Calculated properties

According to MACE-MPA-0+D3(BJ) (machine-learned potential), Cs2CdS2O6 (space group R-3m) has a volume per atom of 18 Å3/atom.
At the DFT (LDA) level, TiSi3O8 (space group R3m) shows a volume per atom of 18 Å3/atom.
According to DFT-PBE, AuLiGa2 (space group Fm-3m) has a volume per atom of 17 Å3/atom.
According to LAK, TiTaAl6 (space group Cmmm) (remark: doubtful: it includes the strain energy of another functional's geometry) has a formation enthalpy of -0.4 eV atom⁻¹.